Computed values

[rev-vdW-DF2] H/Si(110) (H-capped everywhere but the reacting site), band of the bend of SiH bonded to three Si (mixed with the bend of SiH bonded to Ge and two Si; 4 modes per cell) at the reacting site after the step Cl* + H* → HCl(g) (at two bonded surface atoms (Si-Cl and Ge-H)), computational cell 1.3 nm² in area (remark: not checked against measurements; the product may have lower forms): per-cell infrared absorption intensity for light polarized normal to the surface = 1.8 km/mol